DFT results

DFT-LDA predicts that a nanosheet of ordered InTe0.5Se0.5 (remark: doubtful) has a VBM depth below vacuum of 5.60 eV. DFT (PBEsol) gives ordered Zr0.5Ti0.5Se2 (P-4m2, #115) a calculated density of 5.739 g/cm^3, a nearest-neighbor distance averaged over all atoms of 2.613 Å, a lattice constant a of 4.499 Å, a c lattice constant of 6.505 Å and an average nearest-neighbor distance at the 2-coordinate Se site of 2.613 Å. PET-OMat-S (machine-learned potential) gives PtPd2NiSi4 (platinum palladium nickel silicide) (Pm, #6) a ΔEf of -0.54 eV atom⁻¹. rev-vdW-DF2 gives ZnFeSe2 (zinc iron selenide) (P-4m2, #115) a volume per atom of 21.1 Å³/atom. PET-OMat-S (machine-learned potential) gives InCuNiSn (F-43m) a volume per atom of 17.9 Å³/atom. HSE06 hybrid DFT predicts that cubic WMgPb2O6 (on the lattice of Ba2MgWO6) has a calculated VBM–CBM gap of 3.66 eV. HSEsol predicts that TaVO5 (tantalum vanadium oxide) (P2/m, #10) has a calculated direct band gap of 2.264 eV. PW91 predicts that ordered SnGe1.5Si0.5N4 (Cm, #8) (+2.4% uniaxial strain along [001]) has an electron band mass of 0.15 m_e. r2SCAN meta-GGA gives OsS2 (osmium sulfide) (Pa-3, #205) (on the lattice of FeS2) a Hill-averaged shear modulus GH of 188.4 GPa, a Young's modulus E in the Hill approximation of 483.3 GPa, an elastic stiffness c11 of 739.6 GPa, an elastic stiffness c12 of 186.4 GPa and an elastic stiffness c44 of 145.0 GPa. vdW-DF-C09 predicts that the Mg-Ag-Sc compound MgAg2Sc (Fm-3m, #225) (remark: without LO-TO splitting) has a highest Γ-point phonon frequency of 256 1/cm. TPSS gives HfVN2 (hafnium vanadium nitride) (P-6, #174) a N(E) within ~0.4 eV of EF of 0.429 states/eV per atom. DFT (PBEsol) gives NbTiO4 (Pc) a largest on-site spin moment of 0.441 μB. r2SCAN meta-GGA predicts that CdSnO3 (cadmium tin oxide) (C2/m, #12) has a volume per atom of 13.4 Å³/atom. DFT-LDA gives Zn2SSe (R3m) a calculated VBM–CBM gap of 1.31 eV. PET-MAD-S 1.6 (machine-learned potential) gives ordered In0.5Sc0.25Al0.25N (P3m1, #156) (on the lattice of In2GaAlN4) a Hill-averaged shear modulus GH of 55.85 GPa, a Young's modulus E in the Hill approximation of 153.1 GPa, an elastic stiffness c11 of 279.7 GPa, an elastic stiffness c12 of 154.8 GPa, an elastic stiffness c13 of 150.4 GPa and an elastic stiffness c33 of 298.7 GPa. rSCAN predicts that the Au-Pd-In compound AuPd3In4 (P3m1, #156) has a N(E) within ~0.2 eV of EF of 0.382 states/eV per atom. r2SCAN meta-GGA predicts that V2W2CN3 (Pmm2) (+2% biaxial strain in the (001) plane) has a N(E) within ~0.2 eV of EF of 0.290 states/eV per atom. CHGNet 0.3.0 (machine-learned potential) predicts that TaW2N3 (tantalum tungsten nitride) (P-6m2, #187) (+1% uniaxial strain along [0001]) has a volume per atom of 10.6 Å³/atom. DFT-LDA predicts that the Li-Rh compound LiRh (P-6m2, #187) (-3% biaxial strain in the (0001) plane) has a volume per atom of 12.0 Å³/atom. DFT (PBE) gives PbHf2SiO8 (P2) an electron band mass of 0.66 m_e. DFT (PBE) gives Zr3Ge3N8 (C2, #5) a ΔEf of -0.63 eV atom⁻¹. DFT (PBE) predicts that VNb3Se4Te4 (P3m1, #156) (remark: doubtful) has a N(E) within ~0.4 eV of EF of 0.698 states/eV per atom and a spin polarization around the Fermi energy of -3.43 %. DFT (PBE) gives Zn3Hg3STe5 (P3m1, #156) (remark: doubtful: it includes the strain energy of another functional's geometry) a ΔEf of -0.29 eV atom⁻¹. AM05 gives NiTe (nickel telluride) (P63/mmc, #194) (on the lattice of TiTe) a net magnetization of 0.00 Bohr magnetons per atom.